DFT results

compound  symmetry  system  functional  optical constant n of the film at a wavelength of 230 nm  optical constant k of the film at 230 nm
Ni$_{7}$Mn  Fm$\bar{3}$m, no. 225  gap: HSE06, wavelength: 230, period: 100, width: 30, height: 150  r²SCAN, with independent particles  1.76  2.16